First-principles data

Zr3Cu4Si2 (space group P-62m)
functional: GGA-PBE
remark: doubtful: it includes the strain energy of another functional's geometry
E_form: -0.5 eV per atom